DFT results

wet-etch step in which aqueous HF₂⁻ breaks the Si-O bond of the SiO₂ cluster model SiF₃-OSi(OH)₃, 1 further explicit water, etchant at 1 mol/L, associative path
functional: ωB97M-V/SMD//B3LYP-D4
remark: this method missed its lab check; with so few waters the separated reactants lie too high, so the etchant seems too reactive
ΔE_elec of the adduct intermediate Int3 vs. separated reactants: -119.4 kJ/mol
electronic energy change from the isolated reactants to the fourth TS (cleavage of the silicon–oxygen bond): -105.1 kJ/mol
Eel(product complex) − Eel(separated reactants): -133.6 kJ/mol

Si-N bond breaking by aqueous N(CH₃)₄⁺/OH⁻ etchant in the Si nitride model cluster Si(NH₂)F₂-N(SiH₃)₂, 3 further explicit waters, etchant at 1 mol/L, its parts already together, associative path
functional: ωB97M-V/SMD//B3LYP-D4
remark: this method missed its lab check
ΔE_elec of the adduct intermediate Int3 vs. separated reactants: -94.4 kJ/mol
electronic energy change from the isolated reactants to the fourth TS (cleavage of the silicon–nitrogen bond): -84.7 kJ/mol
Eel(product complex) − Eel(separated reactants): -157.3 kJ/mol

the aqueous cleavage of the Si-O bond of Si(OH)3-OH by HF with H3PO4, 3 further explicit waters, etchant at 1 mol/L, its parts already together, associative path
functional: ωB97M-V/SMD//B3LYP-D4
remark: this method missed its lab check
ΔE_elec of the adduct intermediate Int3 vs. separated reactants: -56.1 kJ/mol

water attack on cluster-modeled SiO₂ (Si(OH)₂F-OSi(OH)₃) with Si-O bond rupture in aqueous solution, 6 further explicit waters, in pure water, associative path
functional: ωB97M-V/SMD//B3LYP-D4
remark: this method missed its lab check
ΔE_elec of the adduct intermediate Int3 vs. separated reactants: -37.9 kJ/mol
electronic energy change from the isolated reactants to the fourth TS (cleavage of the silicon–oxygen bond): -33.2 kJ/mol
Eel(product complex) − Eel(separated reactants): -59.1 kJ/mol